Calculated properties

## tetragonal Sr2NbO4 [I4/mmm], zirconium on the niobium site, 1 in 5
r²SCAN results
N(E) within ~0.4 eV of E_F: 0.301 states/eV per atom

## Pt12AgZn3 [P4/mmm], neutral Pt vacancy (site 4 of 5), 32-atom cell
r2SCAN+SOC results
N(E) within ~0.4 eV of E_F: 0.735 states/eV per atom

## hexagonal Hf3Pd2CuZn3 [P-62m], indium on the zinc site, 11.1% In
r²SCAN results
N(E) within ~0.4 eV of E_F: 0.530 states/eV per atom

## cubic TiV3 [Fm-3m], magnesium on the titanium site, 1 in 8
HSE06 results
N(E) within ~0.4 eV of E_F: 1.186 states/eV per atom

## monoclinic CoPt4Ni3Si8 [Pm], gold on the platinum site (site 1 of 4), 1 in 8
r2SCAN+rVV10 results
N(E) within ~0.4 eV of E_F: 0.252 states/eV per atom

## tetragonal ZrTi2NbN4 [P4mm], hafnium on the titanium site (site 1 of 2), 1 in 8
optB88-vdW results
N(E) within ~0.4 eV of E_F: 0.438 states/eV per atom

## monoclinic SrCa5Ag6 [P2/m], neutral vacancy on the calcium sublattice (site 2 of 3), 24-atom cell
HSE06 results
N(E) within ~0.4 eV of E_F: 0.488 states/eV per atom

## L12 NbRh3, palladium on the rhodium site, 16.7% Pd
r²SCAN results
N(E) within ~0.4 eV of E_F: 0.613 states/eV per atom

## orthorhombic MgAu2Zn [Immm]
OFR2 results
N(E) within ~0.4 eV of E_F: 0.242 states/eV per atom

## tetragonal TiNbMo6 [P4/mmm]
HSE06 results
N(E) within ~0.4 eV of E_F: 0.526 states/eV per atom

## rhombohedral Ti2MoCo9 [R3m]
SG4 results
N(E) within ~0.4 eV of E_F: 1.284 states/eV per atom

## cubic Ti3AlC [Pm-3m]
LDA results
N(E) within ~0.4 eV of E_F: 0.699 states/eV per atom

## trigonal SnGe3C2 [P3m1]
v2-sregTM results
N(E) within ~0.4 eV of E_F: 0.153 states/eV per atom

## trigonal HfZrC [P3m1], oxygen on the carbon site, 1 in 9
LDA results
N(E) within ~0.4 eV of E_F: 0.827 states/eV per atom

## Ba2La4As3N2 [I4/mmm], neutral La vacancy, 33-atom cell
r2SCAN+SOC results
N(E) within ~0.4 eV of E_F: 0.037 states/eV per atom

## tetragonal La2Rh4Ge3Si [P-4m2]
r²SCAN results
N(E) within ~0.4 eV of E_F: 0.561 states/eV per atom